First-principles data

When a (1 0 0)-oriented surface of LaSiGeTaO8 [I-4m2, No. 119] (slab thickness = 3.5 Å) is calculated with r²SCAN, the average nearest-neighbor distance is 1.765 angstrom, the slab thickness between the outermost nuclei is 2.769 angstrom and the shortest interatomic distance is 1.589 angstrom. We ran GGA-PBE on a (0 0 1)-oriented surface of α-cristobalite silicon(IV) oxide (slab thickness = 12.4 Å) and found that its average nearest-neighbor distance is 1.604 angstrom, its slab thickness between the outermost nuclei is 11.63 angstrom and its shortest interatomic distance is 1.523 angstrom. When the (100) surface of YNbO4 [P21] (15.6 Å film) is calculated with GGA-PBE, the average nearest-neighbor distance is 1.995 angstrom, the slab thickness between the outermost nuclei is 14.86 angstrom and the shortest interatomic distance is 1.812 angstrom. When a (0 1 0)-oriented surface of InAl2AsBi2 [Cm, No. 8] (slab thickness = 4.5 Å) is calculated with r²SCAN, the average nearest-neighbor distance is 2.554 angstrom, the slab thickness between the outermost nuclei is 3.144 angstrom and the shortest interatomic distance is 2.393 angstrom. We ran r²SCAN on a (0 1 0)-oriented surface of Tl3AsSe2S [Cm, No. 8] (slab thickness = 4.8 Å) and found that its average nearest-neighbor distance is 2.585 angstrom, its slab thickness between the outermost nuclei is 5.362 angstrom and its shortest interatomic distance is 2.290 angstrom. When a (1 0 0)-oriented surface of ordered Ga0.4Al0.6Sb [C2, No. 5] (slab thickness = 4.8 Å) is calculated with GGA-PBEsol, the average nearest-neighbor distance is 2.770 angstrom, the slab thickness between the outermost nuclei is 4.061 angstrom and the shortest interatomic distance is 2.714 angstrom. When the (11-20) surface of GaAlPSb [R3m] (4.1 Å film) is calculated with GGA-PBE, the average nearest-neighbor distance is 2.403 angstrom, the slab thickness between the outermost nuclei is 3.016 angstrom and the shortest interatomic distance is 2.316 angstrom. When a (11-20)-oriented surface of GaScO3 [R-3, No. 148] (slab thickness = 10.4 Å) is calculated with GGA-PBE, the average nearest-neighbor distance is 1.961 angstrom, the slab thickness between the outermost nuclei is 9.623 angstrom and the shortest interatomic distance is 1.847 angstrom. When a (1 0 0)-oriented surface of yttrium nickel borocarbide [I4/mmm, No. 139] (slab thickness = 7.0 Å) is calculated with GGA-PBEsol, the average nearest-neighbor distance is 1.822 angstrom, the slab thickness between the outermost nuclei is 5.461 angstrom and the shortest interatomic distance is 1.457 angstrom. We ran GGA-PBE on a (1 0 0)-oriented surface of Ni2SrGe2 [I4/mmm, No. 139] (slab thickness = 8.4 Å) and found that its average nearest-neighbor distance is 2.489 angstrom, its slab thickness between the outermost nuclei is 6.657 angstrom and its shortest interatomic distance is 2.306 angstrom. When a (11-20)-oriented surface of Ga2CS [R3m, No. 160] (slab thickness = 3.5 Å) is calculated with GGA-PBE, the average nearest-neighbor distance is 2.037 angstrom, the slab thickness between the outermost nuclei is 2.002 angstrom and the shortest interatomic distance is 1.938 angstrom. We ran GGA-PBE on the (100) surface of VWN2 [Imm2] (8.5 Å film) and found that its average nearest-neighbor distance is 2.059 angstrom, its slab thickness between the outermost nuclei is 6.881 angstrom and its shortest interatomic distance is 1.974 angstrom. We ran r²SCAN on a (10-10)-oriented surface of ordered Mg0.5Zn0.5Se [R-3m, No. 166] (slab thickness = 5.5 Å) and found that its average nearest-neighbor distance is 2.419 angstrom, its slab thickness between the outermost nuclei is 4.450 angstrom and its shortest interatomic distance is 2.272 angstrom. We ran GGA-PBE on a (1 1 0)-oriented surface of TiZrGe2Si2 [F222, No. 22] (slab thickness = 8.8 Å) and found that its average nearest-neighbor distance is 2.568 angstrom, its slab thickness between the outermost nuclei is 8.004 angstrom and its shortest interatomic distance is 2.427 angstrom. We ran GGA-PBEsol on a (0 0 1)-oriented surface of rock salt hafnium(IV) carbide (slab thickness = 11.5 Å) and found that its average nearest-neighbor distance is 2.267 angstrom, its slab thickness between the outermost nuclei is 9.251 angstrom and its shortest interatomic distance is 2.217 angstrom. We ran GGA-PBEsol on a (11-20)-oriented surface of MoTiC [P3m1, No. 156] (slab thickness = 6.0 Å) and found that its average nearest-neighbor distance is 2.037 angstrom, its slab thickness between the outermost nuclei is 4.484 angstrom and its shortest interatomic distance is 1.971 angstrom. When a (10-10)-oriented surface of AlSc2N3 [P-3m1, No. 164] (slab thickness = 5.4 Å) is calculated with GGA-PBE, the average nearest-neighbor distance is 1.946 angstrom, the slab thickness between the outermost nuclei is 4.757 angstrom and the shortest interatomic distance is 1.826 angstrom. We ran GGA-PBEsol on a (1 0 1)-oriented surface of ordered Ca2Si0.5Ge0.5 [P4/mmm, No. 123] (slab thickness = 8.2 Å) and found that its average nearest-neighbor distance is 3.070 angstrom, its slab thickness between the outermost nuclei is 6.133 angstrom and its shortest interatomic distance is 3.057 angstrom. We ran GGA-PBE on a (1 1 0)-oriented surface of fluorite-type Ga2Au (slab thickness = 4.4 Å) and found that its average nearest-neighbor distance is 2.676 angstrom, its slab thickness between the outermost nuclei is 2.230 angstrom and its shortest interatomic distance is 2.676 angstrom. When the (10-10) surface of wurtzite ZnO [P63mc] (5.6 Å film) is calculated with GGA-PBEsol, the average nearest-neighbor distance is 1.873 angstrom, the slab thickness between the outermost nuclei is 3.821 angstrom and the shortest interatomic distance is 1.851 angstrom. When a (11-20)-oriented surface of GaCu2ScO4 [P-3m1, No. 164] (slab thickness = 6.2 Å) is calculated with r²SCAN, the average nearest-neighbor distance is 1.857 angstrom, the slab thickness between the outermost nuclei is 4.707 angstrom and the shortest interatomic distance is 1.817 angstrom. We ran GGA-PBEsol on a (0 0 1)-oriented surface of CdAs [Pbca, No. 61] (slab thickness = 8.0 Å) and found that its average nearest-neighbor distance is 2.543 angstrom, its slab thickness between the outermost nuclei is 5.890 angstrom and its shortest interatomic distance is 2.474 angstrom. When a (10-10)-oriented surface of niccolite (nickel monoarsenide) (slab thickness = 9.4 Å) is calculated with r²SCAN, the average nearest-neighbor distance is 2.367 angstrom, the slab thickness between the outermost nuclei is 8.031 angstrom and the shortest interatomic distance is 2.348 angstrom. We ran GGA-PBE on a (100) film of NiPt (about 9 Å thick ({111} on the underlying cubic axes), with Ru for the outermost Pt) and found that its average nearest-neighbor distance is 2.557 angstrom, its height difference Δz between the highest and lowest atoms is 6.433 angstrom and its shortest interatomic distance between a substituted site and the remainder of the film is 2.546 angstrom.